Calculated properties

| formula | symmetry | theory | result |
|---|---|---|---|
| rhombohedral AgSn$_2$(PO$_4$)$_3$ | R$\bar{3}$ | r²SCAN shifted to the HSE06 gap | static index of refraction (electronic only) 1.66; electronic dielectric constant 2.74; 589 nm refractive index 1.67; static electronic birefringence 0.017; birefringence at 589 nm 0.017; Abbe no. 65 |
| Na2CeAcTe4 | P2/m | r²SCAN+rVV10 shifted to the HSE06 gap | static index of refraction (electronic only) 2.39; electronic dielectric constant 5.73; 589 nm refractive index 2.56; static electronic birefringence 0.105; birefringence at 589 nm 0.142; energy at which direct absorption first reaches 1 per micrometre 3.03 eV |
| monoclinic BaCrF$_6$ | C2/m | r²SCAN+U shifted to the HSE06 gap | static index of refraction (electronic only) 1.63; electronic dielectric constant 2.65; 589 nm refractive index 1.65; static electronic birefringence 0.076; birefringence at 589 nm 0.087; Abbe no. 30 |
| monoclinic ordered Mg$_{0.5}$Hg$_{0.5}$Te | C2/c | r²SCAN+rVV10 shifted to the HSE06 gap | static index of refraction (electronic only) 2.92; electronic dielectric constant 8.53; 589 nm refractive index 3.48; static electronic birefringence 0.512; birefringence at 589 nm 0.940; energy at which direct absorption first reaches 1 per micrometre 2.25 eV |
| orthorhombic CsAgCu$_2$Br$_4$ | I222 | r²SCAN+rVV10 shifted to the HSE06 gap | static index of refraction (electronic only) 1.86; electronic dielectric constant 3.46; 589 nm refractive index 1.91; static electronic birefringence 0.042; birefringence at 589 nm 0.043; Abbe no. 24 |
| rhombohedral Mg$_2$CoNpO$_6$ | R3 | r²SCAN+U shifted to the HSE06 gap | static index of refraction (electronic only) 2.14; electronic dielectric constant 4.59; 589 nm refractive index 2.24; static electronic birefringence 0.010; birefringence at 589 nm 0.016; Abbe no. 15 |
| monoclinic MgAu$_2$F$_{12}$ | C2/c | r²SCAN shifted to the HSE06 gap | static index of refraction (electronic only) 1.76; electronic dielectric constant 3.10; 589 nm refractive index 1.80; static electronic birefringence 0.010; birefringence at 589 nm 0.009; Abbe no. 25 |
| monoclinic Tl$_2$SrZrSe$_4$ | P2/m | r²SCAN shifted to the HSE06 gap+SOC | static index of refraction (electronic only) 3.02; electronic dielectric constant 9.12; 589 nm refractive index 3.73; static electronic birefringence 0.420; birefringence at 589 nm 1.078; energy at which direct absorption first reaches 1 per micrometre 1.55 eV |